Calculations on trigonal Pb3SSeTe (space group P3m1) with DFT (LDA) (remark: doubtful) yield a directionally averaged hole effective mass (harmonic mean) of 0.124 m_e.

With DFT-r2SCAN, we obtain for trigonal Ga5YN6 (space group P3m1) a directionally averaged hole effective mass (harmonic mean) of 0.635 m_e.

Calculations on tetragonal CaZrO3 (calcium zirconate) (space group P4mm) with DFT-r2SCAN (remark: doubtful) yield a directionally averaged hole effective mass (harmonic mean) of 1.618 m_e.

Calculations on rhombohedral ScAlN2 (space group R-3m) (+1% biaxial strain in (10-10), no Poisson relaxation) with DFT-PBEsol yield a directionally averaged hole effective mass (harmonic mean) of 0.485 m_e, an E_strained − E_unstrained of 3.284 meV per atom and an average in-plane stress (tensile positive) of 5.598 GPa.

Calculations on monoclinic YSc2Ga3N6 (space group Cm) with DFT-PBE yield a directionally averaged hole effective mass (harmonic mean) of 0.695 m_e.

Calculations on rhombohedral BeZn3Se4 (space group R3m) with DFT-r2SCAN yield a directionally averaged hole effective mass (harmonic mean) of 0.331 m_e.

With BLYP, we obtain for monoclinic ScIn3Ga2N6 (space group Cm) (using the ScIn3Al2N6 cell parameters) (remark: doubtful) a directionally averaged hole effective mass (harmonic mean) of 1.268 m_e.

With DFT-PBEsol, we obtain for tetragonal barium titanate ((100) plane strained biaxially by -3%) (remark: doubtful) a directionally averaged hole effective mass (harmonic mean) of 1.119 m_e and an E_strained − E_unstrained of 20.76 meV per atom.

Calculations on tetragonal CuInGeS4 (space group I-4) ((001) plane strained biaxially by -2.4%) with DFT-PBE yield a directionally averaged hole effective mass (harmonic mean) of 0.480 m_e, an E_strained − E_unstrained of 3.785 meV per atom and an average in-plane stress (tensile positive) of -1.012 GPa.

Calculations on rhombohedral SrAl2TiO6 (space group R32) with DFT-PBEsol yield a directionally averaged hole effective mass (harmonic mean) of 1.325 m_e.

With DFT (LDA), we obtain for trigonal ZnSiN2 (zinc silicon nitride) (space group P3m1) (under uniaxial strain of +1% in the [0001] direction) a directionally averaged hole effective mass (harmonic mean) of 0.731 m_e, an E_strained − E_unstrained of 1.240 meV per atom and a longitudinal stress in uniaxial tension (+) or compression (−) of 3.900 GPa.

Calculations on α-Cs3Sb2Cl9 (space group P321) (-0.75% biaxial strain in the (11-20) plane) with DFT-PBE yield a directionally averaged hole effective mass (harmonic mean) of 0.958 m_e, an E_strained − E_unstrained of 0.325 meV per atom and an average in-plane stress (tensile positive) of -0.134 GPa.